{"compound": "Pt6NiZn2", "space_group": "Fmmm", "system": "point defect Vac_Pt^{0} (next to 2 Ni, 8 Pt and 2 Zn), 27 atoms per supercell", "method": "DFT-HSE06", "spin polarisation in the vicinity of the Fermi level [%]": -3.87, "maximum local spin moment [μB]": 1.435}